ThAu2Si2 [I4/mmm] was studied in r2SCAN with spin–orbit coupling (remark: The undoped crystal's own electrons and holes change the coefficient by 10 μV/K or more up to 10²¹ per cm³ at 300 K, up to 10²¹ at 600 K and up to 10²¹ at 900 K, and the second set's often at heavier doping and lower temperature too. Those values, of which some even have their sign reversed, hang on the overlap, and on giving electrons and holes the same relaxation time. r2SCAN can close a real gap), where its undoped Seebeck coefficient with scattering by density of states (300 K) equals -5 μV/K, its undoped Seebeck coefficient with scattering by density of states (600 K) equals -4 μV/K and its undoped Seebeck coefficient with scattering by density of states (900 K) equals 3 μV/K.
Sr2TeS [R-3m, #166] was studied in r2SCAN with spin–orbit coupling, where its undoped Seebeck coefficient with scattering by density of states (900 K) equals -144 μV/K.
Within r2SCAN with spin–orbit coupling, Zr3Ni4Sb2As2 [I-42m, #121] (remark: The undoped crystal's own electrons and holes change the coefficient by 10 μV/K or more up to 10¹⁸ per cm³ at 600 K and up to 10²⁰ at 900 K, and the second set's often at heavier doping and lower temperature too. Those values, of which some even have their sign reversed, hang on the gap, and on giving electrons and holes the same relaxation time. r2SCAN usually makes a gap too narrow. HSE06 gives these bands a gap of 0.75 eV) is found to have a undoped Seebeck coefficient with scattering by density of states (300 K) of -899 μV/K, a undoped Seebeck coefficient with scattering by density of states (600 K) of -422 μV/K and a undoped Seebeck coefficient with scattering by density of states (900 K) of -286 μV/K.
MgHgTe2 (magnesium mercury telluride) [Pmn2_1, #31] was studied in HSE06 with spin–orbit coupling, where its undoped Seebeck coefficient with scattering by density of states (600 K) equals -952 μV/K and its undoped Seebeck coefficient with scattering by density of states (900 K) equals -635 μV/K.
MoSeS [P-3m1] was studied in HSE06 with spin–orbit coupling, where its undoped Seebeck coefficient with scattering by density of states (600 K) equals 573 μV/K and its undoped Seebeck coefficient with scattering by density of states (900 K) equals 493 μV/K.
IrSbSe [Pca21] was studied in r2SCAN with spin–orbit coupling (remark: The undoped crystal's own electrons and holes change the coefficient by 10 μV/K or more up to 10¹⁸ per cm³ at 900 K, and the second set's often at heavier doping and lower temperature too. Those values hang on the gap, and on giving electrons and holes the same relaxation time. r2SCAN usually makes a gap too narrow. HSE06 gives these bands a gap of 1.55 eV), where its undoped Seebeck coefficient with scattering by density of states (600 K) equals -827 μV/K and its undoped Seebeck coefficient with scattering by density of states (900 K) equals -571 μV/K.
Within r2SCAN with spin–orbit coupling, WO3 [P4/nmm] (remark: The undoped crystal's own electrons and holes change the coefficient by 10 μV/K or more up to 10¹⁸ per cm³ at 600 K and up to 10¹⁹ at 900 K, and the second set's often at heavier doping and lower temperature too. Those values, of which some even have their sign reversed, hang on the gap, and on giving electrons and holes the same relaxation time. r2SCAN usually makes a gap too narrow. HSE06 gives these bands a gap of 1.70 eV) is found to have a undoped Seebeck coefficient with scattering by density of states (600 K) of -776 μV/K and a undoped Seebeck coefficient with scattering by density of states (900 K) of -542 μV/K.
Within HSE06 with spin–orbit coupling, CuHgInTe3 (copper mercury indium telluride) [Cm, #8] is found to have a undoped Seebeck coefficient with scattering by density of states (300 K) of -569 μV/K, a undoped Seebeck coefficient with scattering by density of states (600 K) of -275 μV/K and a undoped Seebeck coefficient with scattering by density of states (900 K) of -182 μV/K.
Within r2SCAN with spin–orbit coupling, InSbS3 [Pnma] is found to have a undoped Seebeck coefficient with scattering by density of states (900 K) of -919 μV/K.
Within HSE06 with spin–orbit coupling, AgMnO4 (silver permanganate) [P2_1/c, #14] is found to have a undoped Seebeck coefficient with scattering by density of states (900 K) of 386 μV/K.
BaAg2SnTeS3 [P1, #1] was studied in r2SCAN with spin–orbit coupling (remark: The undoped crystal's own electrons and holes change the coefficient by 10 μV/K or more up to 10¹⁸ per cm³ at 900 K, and the second set's often at heavier doping and lower temperature too. Those values hang on the gap, and on giving electrons and holes the same relaxation time. r2SCAN usually makes a gap too narrow. HSE06 gives these bands a gap of 1.31 eV), where its undoped Seebeck coefficient with scattering by density of states (600 K) equals -122 μV/K and its undoped Seebeck coefficient with scattering by density of states (900 K) equals 140 μV/K.
Within HSE06 with spin–orbit coupling, Ba3Sr3As4P2 [P-62m, #189] is found to have a undoped Seebeck coefficient with scattering by density of states (600 K) of -529 μV/K and a undoped Seebeck coefficient with scattering by density of states (900 K) of -408 μV/K.
Sr2ZnAsN [P2_1/m, #11] was studied in r2SCAN with spin–orbit coupling (remark: The undoped crystal's own electrons and holes change the coefficient by 10 μV/K or more up to 10¹⁸ per cm³ at 900 K, and the second set's often at heavier doping and lower temperature too. Those values hang on the gap, and on giving electrons and holes the same relaxation time. r2SCAN usually makes a gap too narrow. HSE06 gives these bands a gap of 1.50 eV), where its undoped Seebeck coefficient with scattering by density of states (600 K) equals 852 μV/K and its undoped Seebeck coefficient with scattering by density of states (900 K) equals 583 μV/K.
Within HSE06 with spin–orbit coupling, AgIn5S8 (silver indium sulfide) [F-43m, #216] is found to have a undoped Seebeck coefficient with scattering by density of states (600 K) of -684 μV/K and a undoped Seebeck coefficient with scattering by density of states (900 K) of -427 μV/K.
ZnSc2Se4 spinel was studied in HSE06 with spin–orbit coupling, where its undoped Seebeck coefficient with scattering by density of states (600 K) equals -665 μV/K and its undoped Seebeck coefficient with scattering by density of states (900 K) equals -457 μV/K.
GeSi7 [P-43m, #215] was studied in HSE06 with spin–orbit coupling, where its undoped Seebeck coefficient with scattering by density of states (600 K) equals -267 μV/K and its undoped Seebeck coefficient with scattering by density of states (900 K) equals -99 μV/K.
the Tb-Cu-In compound TbCu4In [F-43m, #216] was studied in HSE06 hybrid DFT, where its undoped Seebeck coefficient with scattering by density of states (300 K) equals -96 μV/K, its undoped Seebeck coefficient with scattering by density of states (600 K) equals -74 μV/K and its undoped Seebeck coefficient with scattering by density of states (900 K) equals -61 μV/K.
Ga2SeS2 [Imm2, #44] was studied in r2SCAN with spin–orbit coupling (remark: The undoped crystal's own electrons and holes change the coefficient by 10 μV/K or more up to 10¹⁸ per cm³ at 900 K, and the second set's often at heavier doping and lower temperature too. Those values hang on the gap, and on giving electrons and holes the same relaxation time. r2SCAN usually makes a gap too narrow. HSE06 gives these bands a gap of 1.66 eV), where its undoped Seebeck coefficient with scattering by density of states (600 K) equals -925 μV/K and its undoped Seebeck coefficient with scattering by density of states (900 K) equals -612 μV/K.
Within r2SCAN with spin–orbit coupling, MgCd3Te4 (magnesium cadmium telluride) [P-43m, #215] is found to have a undoped Seebeck coefficient with scattering by density of states (900 K) of -782 μV/K.
Within HSE06 with spin–orbit coupling, Y2CH2 [P-3m1, #164] is found to have a undoped Seebeck coefficient with scattering by density of states (300 K) of 88 μV/K, a undoped Seebeck coefficient with scattering by density of states (600 K) of 81 μV/K and a undoped Seebeck coefficient with scattering by density of states (900 K) of 67 μV/K.
the Ir-Al compound IrAl3 [P6_3/mmc, #194] was studied in HSE06 with spin–orbit coupling, where its undoped Seebeck coefficient with scattering by density of states (300 K) equals 3 μV/K, its undoped Seebeck coefficient with scattering by density of states (600 K) equals 9 μV/K and its undoped Seebeck coefficient with scattering by density of states (900 K) equals 23 μV/K.
Within r2SCAN with spin–orbit coupling, AgHg2AlTe4 [I-42m] (remark: The undoped crystal's own electrons and holes change the coefficient by 10 μV/K or more up to 10¹⁸ per cm³ at 600 K and up to 10¹⁹ at 900 K, and the second set's often at heavier doping and lower temperature too. Those values, of which some even have their sign reversed, hang on the gap, and on giving electrons and holes the same relaxation time. r2SCAN usually makes a gap too narrow. HSE06 gives these bands a gap of 0.74 eV) is found to have a undoped Seebeck coefficient with scattering by density of states (300 K) of -548 μV/K, a undoped Seebeck coefficient with scattering by density of states (600 K) of -259 μV/K and a undoped Seebeck coefficient with scattering by density of states (900 K) of -169 μV/K.
Within r2SCAN with spin–orbit coupling, CaPtSi (calcium platinum silicide) [P2_13, #198] (remark: The undoped crystal's own electrons and holes change the coefficient by 10 μV/K or more up to 10²¹ per cm³ at 300 K, up to 10²¹ at 600 K and up to 10²¹ at 900 K, and the second set's often at heavier doping and lower temperature too. Those values hang on the overlap, and on giving electrons and holes the same relaxation time. HSE06 gives these bands no gap) is found to have a undoped Seebeck coefficient with scattering by density of states (300 K) of 5 μV/K, a undoped Seebeck coefficient with scattering by density of states (600 K) of 10 μV/K and a undoped Seebeck coefficient with scattering by density of states (900 K) of 16 μV/K.
ThOS (thorium oxysulfide) [P4/nmm, #129] was studied in r2SCAN with spin–orbit coupling, where its undoped Seebeck coefficient with scattering by density of states (900 K) equals -590 μV/K.